Computed values

We ran OFR2 on Ba2Hf2ZrO8 (C2/m) and found that its energy of mixing from Ba2Hf3O8 and Ba2Zr3O8 in the C2/m structure is 4.331 meV/atom.